First-principles data

formula & space group & case & theory & remark & result \\
\hline
Sc3RuAl3Sn2 & P-62m, #189 & - & r²SCAN+SOC & - & DOS within ~0.4 eV of E_F 0.286 states/eV per atom \\
Sr2CoCuP2 & P-6m2 & (11-20) surface, 5.9 Å film & MACE-MPA-0 (machine-learned potential) & - & E_surf 0.9 J/m^2 \\
SrB2C2 & I4/mcm, #140 & (101) surface plane, 8.9 Å thick film & WC & - & electron affinity (EA) 3.2 eV \\
CsRbCaCl4 & - & slab model of the (100) surface, around 8 angstroms thick, outermost calcium swapped out for strontium & r2SCAN & - & electron affinity (EA) 1.0 eV \\
ScNi4Ga & Cmmm, #65 & neutral gallium-on-scandium antisite defect, 36 atoms/cell & LDA & - & DOS within ~0.4 eV of E_F 0.723 states/eV per atom \\
TaCu2Al & P4mm, #99 & cadmium at the aluminum position, 1 in every 8 substituted & HSE06 & - & energy of substitution 1.4 eV \\
CdZnS2 & I-42d, #122 & (110) surface plane, 7.9 Å thick film & LDA & - & electron affinity (EA) 4.4 eV \\
RhZn15 & P312, #149 & neutral interstitial hydrogen atom, 48-atom simulation cell, Rh-rich chemical potentials & SevenNet-l3i5 (machine-learned potential) & - & E_form 0.8 eV \\
SrTl2O2 & R-3m, #166 & lead at the thallium position, 1 in every 14 substituted & HSE06+D3(BJ) & doubtful: it includes the strain energy of another functional's geometry & energy of substitution 0.6 eV \\
VCr4Al & - & (101) film, about 8 Å thick, with Fe for the outermost Cr & PBEsol & - & ⟨d_NN⟩ 2.388 Å; vertical height h between the lowest and highest atoms 6.921 Å; shortest interatomic distance between a substituted site and the remainder of the film 2.246 Å \\
FePd2Ni5 & Pbam, #55 & manganese at the iron position, 1 in every 4 substituted & r2SCAN & - & DOS within ~0.4 eV of E_F 0.875 states/eV per atom; spin polarization near the Fermi level -66.64 %; M_tot per cell 30.36 μB; largest local spin magnetic moment μ_spin 3.750 μB \\
Sr2Au3Ga & Pmm2, #25 & silicon at the gallium position, 1 in every 4 substituted & r2SCAN & - & DOS within ~0.4 eV of E_F 0.476 states/eV per atom \\